Simulation summary

Compound	Symmetry	System	Theory	Remark	Result
MgPo	F-43m	-	HSE06 hybrid DFT	-	calculated least direct gap 1.88 eV
CMn2N	P-6m2	-	r2SCAN meta-GGA	-	largest atomic moment 2.39 μB; magnetisation 0.00 T; size of the spin polarisation at Fermi level 0.00 %; lead of parallel spins over the best other order -163 meV per magnetic atom
FeIrMn3Pd3	P4mm	-	r2SCAN meta-GGA	the magnetic order is undecided	largest atomic moment 3.89 μB; magnetisation 0.83 T; size of the spin polarisation at Fermi level 21 %; lead of parallel spins over the best other order -105 meV per magnetic atom
CaI6Mg2	P-31m	-	r2SCAN meta-GGA	-	formation energy -1.39 eV/atom
BaCaCrF7	P2/c	(111) facet	r2SCAN meta-GGA	-	surface energy 0.49 J/m2
As3Ni4Sn	Cmcm	-	r2SCAN meta-GGA	-	volume 14.8 Å³/atom
La2MoO6	P-6	spin-restricted	r2SCAN meta-GGA	-	formation energy -2.96 eV/atom
Li2NiMn2AlO8	P212121	-	r²SCAN+U	-	formation energy -2.15 eV/atom
Bi2Ru2SiSr	P1	-	r2SCAN meta-GGA	-	density 8.46 g/cm³; energy above competing phases 75 meV/atom; cohesive energy 4.44 eV/atom; states at Fermi level 0.42 per eV per atom
CaH6Sr2	P-62m	-	r2SCAN meta-GGA	the crystal is unstable	energy to give off H2 1.94 eV per molecule
B8LaY	P42/mnm	-	r2SCAN meta-GGA	-	volume 10.7 Å³/atom
K2CaSc2Te5	R3m	-	r2SCAN meta-GGA	-	shear modulus 20 GPa; Young's modulus 49 GPa
MnO2Zn	I-42d	(102) facet	r2SCAN meta-GGA	-	ionization energy 4.68 eV
FeS2	I-42d	(112) facet	r²SCAN+rVV10	-	surface energy 0.05 J/m2
zinc-blende BeTe	-	-	derived from diffusion Monte Carlo on cohesion (with LDA's fixed nodes) and from the RPA on formation and cohesion (on r²SCAN's orbitals)	-	shortfall of the RPA's cohesive energy 0.12 eV per atom
Sc2Zr	Cmcm	-	r2SCAN meta-GGA	-	formation energy 0.02 eV/atom
CoPd4Sn4Zr4	P-43m	-	r2SCAN meta-GGA	-	net magnetic moment 0.00 μB/atom
Rh2S6SiZn	C2/m	-	r²SCAN+rVV10	-	net magnetic moment 0.00 μB/atom
HfPd6V	Fm-3m	(100) facet	r2SCAN meta-GGA	-	surface energy 1.97 J/m2
FeGa2Te5	Pmn21	-	r²SCAN+rVV10	-	volume 28.6 Å³/atom
Cu2Pd3Te4	P-3m1	-	r²SCAN+rVV10	-	formation energy -0.26 eV/atom
Ba4CoFeN4	P21/m	-	r2SCAN meta-GGA	-	largest atomic moment 2.40 μB; size of the spin polarisation at Fermi level 0.00 %; lead of parallel spins over the best other order -132.5 meV per magnetic atom
O4TcTi	P-421m	-	r²SCAN+U	-	formation energy -2.53 eV/atom
Co2IrSn	F-43m	-	r2SCAN meta-GGA	-	density 12.54 g/cm³; energy above competing phases 179 meV/atom; cohesive energy 4.91 eV/atom; states at Fermi level 0.66 per eV per atom